formula	symmetry	system	theory	ionisation energy [eV]
diamond (C)	-	(111) surface, 10.3 Å film, hydrogen-capped	DFT (r2SCAN)	3.64
cubic BAs	F-43m	(110) surface, 8.4 Å film	DFT-PBEsol	5.20
PbSnSSe(11-20) surface	R3m, no. 160	8.4 Å film	WC	4.48
AlBN2	-	(11-20) film, about 9 Å thick ({110} on the underlying cubic axes), with As for the outermost N	DFT-PBE	5.15